Computed values

BaNi2S4 (barium nickel sulfide) (P2_1/m) was studied in r2SCAN, where its elastic stiffness C46 equals -1.9 GPa.

Zn2NiTa2O8 (zinc nickel tantalum oxide) (C2/c) was studied in r²SCAN+U, where its elastic stiffness C46 equals 0.7 GPa.

Within r2SCAN, intermetallic CoAl2 (I4/mmm) is found to have a CIELAB lightness L* of 78, a CIELAB a* (+ red, − green) of -1, a CIELAB b* of 1 and a metric chroma C*_ab of 1.

Within r2SCAN, LaRuPF (P4/nmm) is found to have a maximum ρλ over the transport axes of 73.5 ×10⁻¹⁶ Ω m² and a spin polarisation of the current of 7 %.

intermetallic VAu5 (Cmmm) was studied in r2SCAN, where its DOS at E_F with SOC equals 0.38 per eV per atom.

Within r²SCAN+rVV10, In3SnSe6 (P21/m) is found to have a mean Bader atomic volume of indium of 17.7 Å³, a mean Bader atomic volume of tin of 21.0 Å³ and a mean Bader atomic volume of selenium of 30.3 Å³.

Mg4Au5Zn (P4/mmm) was studied in r2SCAN, where its imaginary part of the interband dielectric function at 3 eV equals 3.1 and its imaginary part of the interband dielectric function at 5 eV equals 2.6.

Hf3N (R-3c) was studied in r2SCAN, where its bulk modulus equals 160 GPa.

intermetallic NiPt2Zn (I4/mmm) was studied in r2SCAN, where its logarithmic derivative of the magnetic moment with respect to volume equals 0.67 and its incompressibility K equals 212 GPa.

Within r2SCAN, CaPtSi2 (Cmcm) is found to have a computed band gap including spin-orbit coupling of 0.00 eV.

Ru9Zn7Sb8 (Fm-3m) was studied in r2SCAN, where its computed band gap including spin-orbit coupling equals 0.00 eV.

Within HSE06, TlMnPdCl6 (P1) is found to have a size of the largest magnetic moment inside any manganese atomic sphere of 3.67 μ_B.